1. P_W point defect in suspended monolayer 2H-WS2: rev-vdW-DF2 (remark: not checked against measurements) formation energy when neutral (from black P and bcc W) 5.12 eV